Calculated properties

Formula; Symmetry; System; Functional; Remark; Result; experiment
SnGeO2; P4/nmm; neutral O interstitial, 32-atom cell, from the pure elements; rev-vdW-DF2; -; formation energy -2.30 eV; -
Sc6InGaAl4N12; P-1; -; PET-OMat-S (machine-learned potential); -; "shear modulus (Hill average) 122.0 GPa; Young's modulus (Hill average) 305.2 GPa; highest zone-centre vibration of the computed cell 685.4 cm⁻¹; energy of mixing from Sc3InAl2N6 and Sc3GaAl2N6 in the C2/m structure 3.601 meV/atom"; -
Ge2MoCrTe6; R3, no. 146; 2D form, 1L nanosheet; PBE; -; electron affinity 4.79 eV; -
AuCuSn8; C222, no. 21; (010) facet, 6.1-Å-thick slab; PBE; doubtful; density of states within about 0.2 eV of the Fermi level 0.419 states/eV per atom; -
corundum-type gallia; -; (0001) facet, 9.0-Å-thick slab; HSE06@PBE; -; calculated band gap 4.63 eV; bulk Ga2O3 (α, corundum, R-3c): band gap 5.1 eV
t-tellurium; -; (0001) facet, 4.0-Å-thick slab; PBEsol; -; work function 4.13 eV; Te (P3121): work function 4.8 eV (approximate value)
cesium magnesium tribromide; R-3m, no. 166; -; PBEsol+D3(BJ); -; electron effective mass 0.37 m_e; -
InAlO3; C2/m, no. 12; -; PBEsol; -; mean distance from Al to its 4 nearest neighbours 1.791 Å; -
2H-aluminium phosphide; -; Sb_P defect, sublattice concentration 1/18; PBE+D3(BJ); -; "calculated widest gap near the Fermi level 1.891 eV; calculated gap between filled and empty levels 1.891 eV"; undoped AlP (F-43m): band gap 2.45 eV (300 K)
GaAlO3; P1, no. 1; neutral Al_Ga defect (6-fold site), simulation box of 30 atoms; PBEsol; -; "mean outward shift of the defect site's first shell of neighbours -0.057 Å; largest shift of a host atom 0.077 Å"; -
FeNiB2; I-4m2, no. 119; -; PBE; -; magnetic moment 0.27 μB/atom; -
Be2PI; R3m, no. 160; 2D form, 2L; PBE+D3(BJ); doubtful; ionization potential 5.25 eV; -
WTiO4; I-4m2, no. 119; -; r2SCAN; -; density of states within about 0.2 eV of the Fermi level 0.277 states/eV per atom; -
graphite (C); P63/mmc; neutral C vacancy (site 1 of 2), 36-atom cell; SCC-DFTB+LJ (tight binding); -; "net spin moment of the cell 1.931 μB; largest spin moment on one atom 0.424 μB"; -
CdZnTe2; P3m1, no. 156; (11-20) facet, 6.8-Å-thick slab; PBE; -; surface energy 0.18 J/m2; -
In2AsSb; Pmn2_1, no. 31; (100) facet, 6.8-Å-thick slab; PBE+D3(BJ); -; electron affinity 4.26 eV; -